[r²SCAN] Ni6CuAgGa4 (I4/mmm): volume = 12 Å³ per atom